Simulation summary

r2SCAN run on Au3GdO6 [I4_1/a, #88] finished: density = 10.17 g/cm³, energy above competing phases = -10 meV/atom, cohesive energy = 4.23 eV/atom
r²SCAN+U with the gap of HSE06, with independent particles run on NbO10V3 [P4/n, #85] finished: film's extinction coefficient k at 248 nm = 1.30, film's refractive index n at 248 nm = 2.85
r2SCAN run on Ag2Li3Zn4 [P-3m1, #164] finished: net moment = 0.00 μB/atom
r2SCAN run on PbSb [P6_3/mmc, #194] finished: density = 8.54 g/cm³, cohesive energy = 2.63 eV/atom, states at Fermi level = 0.544 per eV per atom
r2SCAN run on Ge4O9Sr (11-21) [P321, #150] finished: surface energy = 0.86 J/m2
r²SCAN+rVV10 run on TlNbSe3 [P21/c], (010) surface finished: surface energy = 0.28 J/m2
r2SCAN run on Ho2In3Zn [P3m1, #156] (remark: 4f moments left out) finished: net moment = 0.00 μB/atom
r2SCAN run on Ba3O7Ti2 [Fmm2, #42] finished: largest coupling of a longitudinal thickness vibration = 33.5 %, largest longitudinal piezoelectric strain coefficient = 64.7 pC/N, largest longitudinal piezoelectric stress coefficient = 4.88 C/m², largest transverse coefficient e31,f of a clamped film = 4.55 C/m², largest longitudinal piezoelectric voltage coefficient = 92.9 mV m/N, largest harvesting figure e31,f²/ε = 30.1 GPa
r2SCAN run on AuO4PRb2 [Cc, #9] finished: energy of formation = -1.90 eV/atom
r²SCAN+rVV10 run on rhombohedral phosphorus finished: net moment = 0.00 μB/atom
vdW-DF-cx run on CdSb2I2 [R-3m] finished: volume = 34.6 Å³/atom
r2SCAN run on K3V5O14 (potassium pentavanadate) [P-1, #2] finished: energy of formation = -2.50 eV/atom
r²SCAN+rVV10 run on NScZr [P-6m2, #187] finished: shear modulus = 69 GPa, Young's modulus = 176 GPa
r2SCAN run on CsO3W [Pm-3m, #221] finished: contrast of the reflectance between polarisations at 633 nm = 0 points, mean ε2 of the transitions between bands from 800 to 2500 nm = 0.4, mean absorption of a small sphere in water from 700 to 1350 nm = 46.6 μm² per μm³, mean absorption of a small sphere in water from 400 to 700 nm = 7.4 μm² per μm³
r2SCAN run on NbRhTa2 [Fm-3m, #225] finished: energy of formation = -0.29 eV/atom
r2SCAN run on SrY2B15H2 [I4/mmm] finished: shear modulus = 75 GPa, Young's modulus = 187 GPa
r²SCAN+rVV10 run on As2InSn7 [P1, #1] finished: energy of formation = 0.02 eV/atom
r2SCAN run on Al3BC [Pnma] finished: reflectance at 58.4 nm by TDDFT = 8.8 %, reflectance at 30.4 nm by TDDFT = 0.38 %, depth of absorption at 58.4 nm by TDDFT = 36.4 nm, depth of absorption at 30.4 nm by TDDFT = 98.5 nm
PBEsol run on GeSn3 [Cc, #9] finished: bulk modulus = 47 GPa
HSE06 run on Ga2HgSe2Si4 [P6_3/mmc, #194], carriers: electrons finished: least vertical distance from the electrons' band to the next, near its edge, in HSE06, up to 5 eV = 0.00 eV, limited density-of-states mass of the electrons in HSE06 = 1.30 mₑ
r²SCAN+rVV10 run on CoGa2Ni [Fm-3m, #225] finished: redness a* less yellowness b* = 1.0
HSE06 run on AsCuSeTe [Pnma, #62] finished: net moment = 0.00 μB/atom
DD-r²SCANH with spin-orbit coupling run on RbCuTeS3 [Pbca] finished: computed band gap = 2.18 eV; vs observed: RbCuTeS3 (phase not stated): band gap 1.95 eV
HSE06 run on rock-salt GaN [Fm-3m] finished: net moment = 0.00 μB/atom
Meep, on r²SCAN with the gap of HSE06 run on Sr4Mg8In3Ga3Al2N16 [Pm], gap: HSE06, wavelength: 193, period: 100, width: 28, height: 150 finished: wire-grid extinction ratio at 193 nm = 46.8 dB, wire-grid transmittance at 193 nm = 33 %
r²SCAN+rVV10 run on Cl2F2Rb2Sn (111) [Pnma, #62] finished: surface energy = 0.25 J/m2
G0W0 from r²SCAN, before the exciton run on LaAlN2 [P21/c] finished: computed band gap by G0W0, before the exciton = 4.00 eV
r2SCAN run on C3Si20 [Pm-3n, #223] finished: bulk modulus = 96 GPa
r²SCAN with independent particles and HSE06's gap, where absorption reaches 1 per μm run on LaOPZn [P4/nmm, #129] (remark: 1.23 eV above the gap) finished: photon energy at which absorption reaches 1 per μm = 2.64 eV
r2SCAN run on CaLaTi2O5N [Pc] finished: bulk modulus = 187 GPa
r²SCAN+U run on BaO24Ti4V6 [R-3, #148] finished: density = 3.17 g/cm³, energy above competing phases = 6 meV/atom
G0W0 from r²SCAN run on alpha-LiAlO2 [R-3m] finished: least direct gap by G0W0 from r2SCAN = 10.21 eV, excess of the least direct gap over the band gap by G0W0 from r2SCAN = 0.11 eV